First-principles data

Formula  Symmetry  System  measured  Functional  Remark  Result
In2Al2As2SbP  Pm  -  -  LDA  -  volume 25 Å³/atom
GaBSb2  P3m1  (11-20) slab, 6.0 Å film  -  GGA-PBEsol  -  mean distance to the nearest neighbour 2.227 Å; distance between the film's outermost nuclei 4.622 Å; shortest distance between two atoms 1.693 Å
L12 FePd3  -  (111) slab, 6.6 Å film  -  GGA-PBEsol  -  surface energy 1.8 J/m2
Pb3CdS4  R-3m  -  -  GGA-PBE  -  lattice constant a 4.159 Å; lattice constant c 40.69 Å
theta-Al2O3  C2/m  (110) surface, 8.6 Å film  bulk Al2O3 (α, R-3c): band gap 8.7 eV (single crystal)  GGA-PBEsol  -  theoretical smallest direct gap 3.201 eV
AlBN2  R3m  (11-20) slab, 14.2 Å film  -  HSE  doubtful: the cells may differ in a second way, such as a distortion that only some of them made, so their differences needn't come from the stated change  theoretical band gap 3.5 eV
Pt2GeSi  -  (100) film, about 8 Å thick ({110} on the underlying tetragonal axes), with Pd for the outermost Ge  -  RPBE  -  work function 4.8 eV
GaAl4P5  I-4  -  -  PBEsol+D3(BJ)  doubtful  electron effective mass 0.33 m_e
Na3Pb2  Cmmm  -  -  LDA  -  bulk modulus 19 GPa
Co4Pd3  C2/m  (100) slab, 15.6 Å film  -  r²SCAN  -  magnetic moment 1.2 μB/atom
LiBiSe2  R-3m  neutral Li antisite on the Bi site, 28-atom cell, from the pure elements  -  GGA-PBE  -  formation energy 0.3 eV
Heusler Ni2MnSb  Fm-3m  Li substituting for Ni, 25% Li  -  LDA  -  density of states within about 0.4 eV of the Fermi level 0.526 states/eV per atom; spin polarisation near the Fermi level -16.58 %; net spin moment of the cell 8.245 μB; largest spin moment on one atom 3.562 μB
Sc2AlN3  Immm  substitutional Ca impurity at the Sc site, 1 in 10  -  GGA-PBEsol  -  substitution energy 3.7 eV
WSiC2  P3m1  neutral W vacancy defect (site 1 of 2), under -0.5% of biaxial strain in the (0001) plane (on the ordered crystal's own axes), 32-atom cell  -  GGA-PBE  -  density of states within about 0.4 eV of the Fermi level 0.350 states/eV per atom
Mn3Ge  Pm-3m  (111) surface, 6.2 Å film  -  GGA-PBEsol  doubtful  magnetic moment 1.3 μB/atom
Au3Bi  Pmmn  (100) slab, 11.6 Å film  -  revPBE  doubtful  density of states within about 0.2 eV of the Fermi level 0.371 states/eV per atom
ordered Si0.5Ge0.25Sn0.25  P3m1  (11-20) slab, 10.3 Å film, hydrogen-capped  -  GGA-PBEsol  -  electron affinity 3.6 eV
cadmium germanium nitride (CdGeN2)  P3m1  (11-20) slab, 8.2 Å film  -  WC  -  ionization potential 5.0 eV
Mg3Al2O6  R3m  substitutional N impurity at the O site (site 1 of 6), 5.56% N  -  GGA-PBEsol  -  lattice constant a 3.146 Å; lattice constant c 40.63 Å; mean distance from the doped site to its 4 nearest neighbours 1.974 Å; change in volume per atom 0.815 %
WCr2Si6  C222  (001) slab, 6.4 Å film  -  GGA-PBEsol  doubtful  surface energy 2.1 J/m2
GeS2O6  P21/c  -  -  HSE06@PBE  -  theoretical band gap 4.8 eV
PdAuAl4  R-3m  (11-20) slab, 6.4 Å film  -  PW91  -  work function 4.5 eV
InBi  -  (100) film, about 12 Å thick, with Sb for the outermost Bi  -  GGA-PBEsol  doubtful  density of states within about 0.2 eV of the Fermi level 0.425 states/eV per atom
Mg2SnSiN4  I-4  neutral native Si interstitial, 32-atom cell  -  PBE0  -  theoretical widest gap near the Fermi level 2.423 eV; theoretical gap between filled and empty levels 2.423 eV